DFT results

Ta4FeTe4Se4 [F-43m]; MACE-MPA-0 (machine-learned potential) (remark: not the ground state); lowest zone-center optical phonon frequency (negative if imaginary) 56.13 cm^-1
ZrN [P63/mmc], +3% (0001) biaxial strain; r2SCAN; lowest zone-center optical phonon frequency (negative if imaginary) 157.6 cm^-1
Mg2Pd [P6222]; PET-OMat-S (machine-learned potential); lowest zone-center optical phonon frequency (negative if imaginary) 43.66 cm^-1
ordered Sc0.5Al0.5YN2 [Cmmm]; PET-OMAD-S (machine-learned potential); lowest zone-center optical phonon frequency (negative if imaginary) -211.7 cm^-1
WMoSe4 [Pmma], +1% biaxial strain in the (100) plane; PBE+D3(BJ); lowest zone-center optical phonon frequency (negative if imaginary) 27.26 cm^-1; relative permittivity ε_r (electronic contribution, averaged over directions) 13.80; long-wavelength refractive index n_∞ averaged over polarisation directions 3.715
ordered CoGe0.5Si0.5 [P4/mmm]; SevenNet-l3i5 (machine-learned potential) (remark: doubtful: it relaxed to a cell whose proportions differ from the given one's by over 8%); lowest zone-center optical phonon frequency (negative if imaginary) 110.7 cm^-1
Lu2FeAlO6 [I4/m]; SevenNet-0 (machine-learned potential) (remark: not the ground state); lowest zone-center optical phonon frequency (negative if imaginary) -238.1 cm^-1
RhPt2 [P-3m1], +1.5% (0001) biaxial strain; PBE; lowest zone-center optical phonon frequency (negative if imaginary) 77.37 cm^-1
1T-HfSe2; optB88-vdW; lowest zone-center optical phonon frequency (negative if imaginary) 101.3 cm^-1
RuNiCl6, free-standing 2D crystal, biaxial in-plane strain ε = -0.5%; PBEsol; lowest zone-center optical phonon frequency (negative if imaginary) 117.2 cm^-1
Sb2Te3, free-standing 2D crystal; LDA; lowest zone-center optical phonon frequency (negative if imaginary) 50.44 cm^-1
Ca4P2O [I4/mmm]; PBE; lowest zone-center optical phonon frequency (negative if imaginary) 94.78 cm^-1; relative permittivity ε_r (electronic contribution, averaged over directions) 7.502; long-wavelength refractive index n_∞ averaged over polarisation directions 2.739
WS2, free-standing 2D crystal, biaxial in-plane strain ε = +1.6%; Stillinger-Weber (force field); lowest zone-center optical phonon frequency (negative if imaginary) 276.1 cm^-1
MoSeTe [P-3m1], +3% biaxial strain in the (0001) plane, other dimensions held; PET-OMAD-S+D3(BJ) (machine-learned potential); lowest zone-center optical phonon frequency (negative if imaginary) 31.70 cm^-1
AsSbSeTe2, sheet; PET-OMAD-S (machine-learned potential); lowest zone-center optical phonon frequency (negative if imaginary) 42.42 cm^-1
HfWO5 [I4mm]; PBE; lowest zone-center optical phonon frequency (negative if imaginary) -165.8 cm^-1
Sb2S2Te [I4/mmm], at 4 GPa; PET-OMat-S (machine-learned potential); lowest zone-center optical phonon frequency (negative if imaginary) -55.20 cm^-1
PbSnO3 [P4mm], on the lattice of PbTiO3; PBEsol; lowest zone-center optical phonon frequency (negative if imaginary) 54.13 cm^-1; relative permittivity ε_r (electronic contribution, averaged over directions) 5.886; long-wavelength refractive index n_∞ averaged over polarisation directions 2.426; optical birefringence (extraordinary minus ordinary) -0.083
ScTaPd2Si2 [R3m]; PET-OMat-S (machine-learned potential); lowest zone-center optical phonon frequency (negative if imaginary) 81.46 cm^-1
ordered Ge0.375Si0.625 [Cmm2], under uniaxial strain of +0.8% in the [010] direction; GFN1-xTB (tight binding); lowest zone-center optical phonon frequency (negative if imaginary) 73.95 cm^-1
rutile GeO2 [P42/mnm]; PET-MAD-S 1.6 (machine-learned potential); lowest zone-center optical phonon frequency (negative if imaginary) 169.4 cm^-1
ordered Ga0.5Al0.5N [P3m1], +2% (0001) biaxial strain; PET-OMat-S (machine-learned potential); lowest zone-center optical phonon frequency (negative if imaginary) 187.3 cm^-1
FeNiSbCl [P3m1]; PET-OMat-S (machine-learned potential); lowest zone-center optical phonon frequency (negative if imaginary) 53.78 cm^-1
Li2IrCd [F-43m]; PET-OMAD-S (machine-learned potential); lowest zone-center optical phonon frequency (negative if imaginary) 145.9 cm^-1
HfRuTi2O8 [P422]; PET-OMat-S (machine-learned potential); lowest zone-center optical phonon frequency (negative if imaginary) 120.2 cm^-1
TiWCo6 [P4/mmm]; MACE-MPA-0 (machine-learned potential); lowest zone-center optical phonon frequency (negative if imaginary) 136.3 cm^-1
Al3As2Sb [I-4m2], -1% (001) biaxial strain; PBE; lowest zone-center optical phonon frequency (negative if imaginary) 70.09 cm^-1
Ti3Ta3Al2C4 [P3m1]; MACE-MPA-0 (machine-learned potential); lowest zone-center optical phonon frequency (negative if imaginary) 55.84 cm^-1
W2PtNi [Pmmm]; EAM (force field); lowest zone-center optical phonon frequency (negative if imaginary) 33.72 cm^-1
ZnCr2O4 [Fd-3m], -1.2% biaxial strain in the (001) plane; MACE-MPA-0 (machine-learned potential) (remark: not the ground state); lowest zone-center optical phonon frequency (negative if imaginary) 154.0 cm^-1
ScPb2TaO6 [Amm2]; PBEsol; lowest zone-center optical phonon frequency (negative if imaginary) 44.55 cm^-1
MnCuCd2 [P4/mmm]; MACE-MPA-0 (machine-learned potential); lowest zone-center optical phonon frequency (negative if imaginary) 84.26 cm^-1